| Compound | Space group | Case | Functional | Remark | ¹⁴N Fermi contact hyperfine constant [MHz] | ¹⁴N anisotropic hyperfine constant b (A∥ = a + 2b) [MHz] | ¹⁴N quadrupole coupling constant e²qQ/h [MHz] | Spin density integrated over the atom's Voronoi cell [electrons] |
|---|---|---|---|---|---|---|---|---|
| β-silicon nitride | - | Al–C defect pair (Al$_{Si}$–C$_{N}$), charge +1, spin 1/2, on the N site with 3 Si at a mean 1.73 Å, about C1 symmetry, nucleus: N with 2 Si at 1.71 Å and 1 Al at 1.79 Å, 3.07 Å from the atom with the most spin | DD-PBE0 on HSE06 geometries | - | 9.49 | 2.92 | -1.63 | 0.054 |
| GaN (gallium(III) nitride) | - | Al–N defect pair (Al$_{Ga}$–N$_{i}$), charge +2, spin 1/2, about C1 symmetry, nucleus: N with 1 N at 1.18 Å and 1 Al at 1.91 Å, part of the defect and with the most spin | DD-PBE0 on HSE06 geometries | - | 15.9 | 29.5 | 5.24 | 0.522 |
| AlN (aluminum nitride) | - | Si at the Al position (Si$_{Al}$), charge 0, spin 1/2, about Cs symmetry, nucleus: N with 1 Si at 1.80 Å and 3 Al at 1.90 to 1.94 Å, 1.8 Å from the atom with the most spin, mean of 2 alike | PBEsol on HSE06 geometries | this charge is never the stable one | 47.6 | 1.73 | 0.93 | 0.060 |
| BN (boron nitride) | #216 | N monovacancy (V$_{N}$), charge 0, spin 1/2, about D2d symmetry, nucleus: N with 4 B at 1.56 Å, 3.89 Å from the atom with the most spin, mean of 8 alike | DD-PBE0 on HSE06 geometries | - | 0.94 | 0.16 | -0.02 | 0.002 |